PtAl2 [Fm-3m], fluorite-type structure, under a constant hydrostatic tension of 2 GPa, in tension along [111], other stresses relaxed, stress and strain counted from the hydrostatic state
functional: DFT (r2SCAN)
remark: past the first instability in r2SCAN
Pt-Al bond length (most elongated bond of this type) under a tensile strain of 32.5%: 3.299 Å
Pt-Al bond length (most elongated bond of this type) under a tensile strain of 35%: 3.388 Å